{"compound": "MgHg₂O₃", "space_group": "Cmc2₁", "method": "DFT-PBE", "crystallographic density Dx [g/cm^3]": 8.108, "average nearest-neighbor distance [Å]": 2.089, "lattice constant a [Å]": 3.516, "lattice constant b [Å]": 18.92, "cell parameter along the c axis [Å]": 5.830, "average distance from the Hg site to its 4 nearest neighbors [Å]": 2.299}
{"compound": "Cd₂HgZn₃Te₆", "space_group": "P3m1", "system": "P3m1 site ordering, fraction of unlike pairs = 30%", "method": "DFT-PBEsol", "crystallographic density Dx [g/cm^3]": 6.165, "average nearest-neighbor distance [Å]": 2.700, "lattice constant a [Å]": 4.431, "cell parameter along the c axis [Å]": 43.95}
{"compound": "Al₂NBr", "space_group": "P6̄m2", "method": "r²SCAN+rVV10", "crystallographic density Dx [g/cm^3]": 3.102, "average nearest-neighbor distance [Å]": 2.223, "lattice constant a [Å]": 3.180, "cell parameter along the c axis [Å]": 18.08, "average distance from the Al site to its 3 nearest neighbors [Å]": 2.223}
{"compound": "fluorite-type tin dioxide", "space_group": "Fm3̄m", "method": "DFT (LDA)", "crystallographic density Dx [g/cm^3]": 7.778, "average nearest-neighbor distance [Å]": 2.186, "lattice constant a [Å]": 5.049, "average distance from the Sn site to its 8 nearest neighbors [Å]": 2.186, "observed": "SnO2 (cassiterite, P42/mnm): density = 6.9 g/cm³ (average for mineral)"}
{"compound": "Pb₂CGe", "space_group": "P4̄m2", "method": "DFT-PBEsol", "crystallographic density Dx [g/cm^3]": 8.378, "average nearest-neighbor distance [Å]": 2.452, "lattice constant a [Å]": 3.986, "cell parameter along the c axis [Å]": 6.227, "average distance from the Pb site to its 2 nearest neighbors [Å]": 2.365}
{"compound": "cubic potassium hexachlorohafnate", "method": "DFT-PBE", "crystallographic density Dx [g/cm^3]": 2.917, "average nearest-neighbor distance [Å]": 2.714, "lattice constant a [Å]": 10.22, "average distance from the K site to its 12 nearest neighbors [Å]": 3.616, "observed": "a = 10.036 Å (K2PtCl6 type)"}
{"compound": "Sr₂ZrRuO₆", "space_group": "P4/mmm", "system": "initial structure: P4mm", "method": "DFT-PBE", "crystallographic density Dx [g/cm^3]": 5.693, "average nearest-neighbor distance [Å]": 2.174, "lattice constant a [Å]": 4.079, "cell parameter along the c axis [Å]": 8.127, "minimum nearest-neighbour distance for Ru [Å]": 1.972}
{"compound": "vacancy-ordered double perovskite Rb2SnBr6", "space_group": "Fm-3m", "system": "-0.5% biaxial strain in the (110) plane", "method": "DFT-PBE", "crystallographic density Dx [g/cm^3]": 3.864, "average nearest-neighbor distance [Å]": 2.921, "distance from bromine to the closest atom in its first coordination shell [Å]": 2.649, "longest Br–X distance (X = first-shell neighbor) [Å]": 2.651, "relative change in the (110) interplanar spacing [%]": 0.360}